First-principles data

sapphire (Al<sub>2</sub>O<sub>3</sub>), Mg<sub>Al</sub>–C<sub>O</sub> pair, charge 0, spin 1/2, about C1 symmetry, nucleus: O with 3 Al at 1.82 to 2.06 Å and 1 Mg at 2.05 Å, 2.54 Å from the atom with the most spin / r2SCAN on HSE06 geometries / quadrupole coupling eQVzz/h of ¹⁷O 2.26 MHz / net spin on the atom (in its Voronoi cell) 0.059 electrons
wurtzite AlN, Zn<sub>Al</sub>–C<sub>N</sub> pair, ground-state structure at each charge state q / HSE06 (remark: the pair may not be bound; not checked against measurements) / change in formation energy at a hydrostatic volume change of -1.5% (charge -2, Fermi level at the valence band top) 173 meV / change in formation energy at a hydrostatic volume change of +1.5% (charge -2, Fermi level at the valence band top) -174 meV / change in formation energy at -2% biaxial strain in the (001) plane (charge -2, Fermi level at the valence band top) 764 meV / change in formation energy at +2% biaxial strain in the (001) plane (charge -2, Fermi level at the valence band top) -835 meV / change in formation energy at -1% strain under uniaxial stress along [100] (charge -2, Fermi level at the valence band top) 148 meV / change in formation energy at +1% strain under uniaxial stress along [100] (charge -2, Fermi level at the valence band top) -151 meV
amorphous InGaZnO4 of low density (4.75 g/cm³), O atom (bonded to 3 In and 1 Ga; 3.82 Å from the defect) at interstitial H (charge +1; as a hydroxyl; nearest metals Ga at 2.4 Å, Zn at 2.6 Å, In at 2.7 Å, Ga at 3.2 Å and Zn at 3.3 Å) / LAK on r2SCAN geometries (remark: such values missed their lab check; a learned potential made the glass; includes a lasting rearrangement of the glass) / quadrupole coupling C_Q of ¹⁷O -3.32 MHz
single-atom Si adsorbate on the Ir(100) facet / optB88-vdW//rev-vdW-DF2 (remark: the same calculation in rev-vdW-DF2 missed its lab check) / formation energy (against SiH4(g) and H2(g)) -2.31 eV
the gas-phase reaction TaF5(NMe3) → TaF5 + NMe3 / a collision-limit estimate on ωB97M(2)//PBE0-D3(BJ) (remark: not checked against measurements) / log10 of an upper bound on the high-pressure rate constant in s⁻¹ (200 °C) 2.1
clean AlAs(110), reaction NH3(g) → NH2* + H* (dissociative adsorption; NH2 goes to the Al atom and H to the As atom) at two bonded surface atoms (bare Al and bare As), 1.36 nm² cell / rev-vdW-DF2//r2SCAN+rVV10 (remark: not checked against measurements) / adsorption energy before reaction (negative if bound) -1.61 eV / reaction energy (from the separated reactants to the product) -0.31 eV
SiO2 on Si(001), O atom (bonded to 2 Si at 1.61 to 1.66 Å with an angle of 135°; 3.6 Å from the defect's centre; 0.5 Å into the Si from the interface) at a Si dangling bond (backed by three Si, a model of the Pb1 centre) with Sb in place of the Si (charge 0; 0.3 Å into the Si from the interface) in a stack / HSE06 (remark: one small model of the interface) / intrinsic-atomic-orbital (IAO) charge of O (ground state) -0.90 e
ZrHfO<sub>4</sub> (space group Pc, monoclinic), H<sub>i</sub>–La<sub>Hf</sub> pair, polar orthorhombic phase, Hf and Zr in alternate (001) planes, charge -1, spin 1/2, about C1 symmetry, nucleus: O with 1 H at 1.02 Å, 1 Hf at 2.09 Å, 1 Zr at 2.22 Å and 1 La at 2.48 Å, 3.51 Å from the atom with the most spin / DD-PBE0 on HSE06 geometries (remark: this charge is never the stable one) / isotropic ¹⁷O hyperfine coupling a -73.9 MHz / axial ¹⁷O hyperfine coupling b (A∥ = a + 2b) -11.5 MHz / quadrupole coupling eQVzz/h of ¹⁷O -6.30 MHz / net spin on the atom (in its Voronoi cell) 0.070 electrons
zinc-blende GaAs, Ga<sub>As</sub>–B<sub>Ga</sub> pair, ground-state structure at each charge state q / r2SCAN / lowest principal value of the elastic dipole (positive if it expands the crystal) (charge +1, Fermi level at the valence band top) -11.4 eV / middle principal value of the elastic dipole (positive if it expands the crystal) (charge +1, Fermi level at the valence band top) -7.6 eV / highest principal value of the elastic dipole (positive if it expands the crystal) (charge +1, Fermi level at the valence band top) 0.5 eV
bare Ru(0001), band of the antisymmetric deformation of CH3 bonded to Si (mixed with the antisymmetric deformation of CH3 bonded to Ru and Si; 2 modes per cell) at the reacting site before the step SiMe3* → SiMe2* + Me* (earlier: SiMe3(NMe2) dissociates at its bond to NMe2), 1.0 nm² cell / rev-vdW-DF2 (remark: not checked against measurements) / infrared intensity (per cell, field normal to the surface) 0.2 km/mol
cubic WN (space group Pm-3m, cubic), point defect Br<sub>i</sub>, most stable site, Br takes a site of N and pushes that atom out, Br next to 3 W and 7 N, host N/W displaced off the lattice sites, Br taken from Br2 gas / r2SCAN (remark: not checked against measurements; the lowest interstitial has a host atom off its site, which may take a high barrier to reach; in the undisturbed crystal it would dissolve less, bind to vacancies much more strongly and perhaps move faster; the small cell strains the interstitial, raising its energy) / solution energy (without zero-point energy) 5.29 eV / solution energy (with zero-point energy) 5.32 eV
Rh atom inserted into amorphous TeO<sub>2</sub>, +3 charge state, Fermi level at the middle of the gap, averaged over supercells using the most stable site in each / HSE06 on r2SCAN geometries (remark: not checked against measurements; a learned potential made the glass) / solution energy (against a free Rh atom) -3.28 eV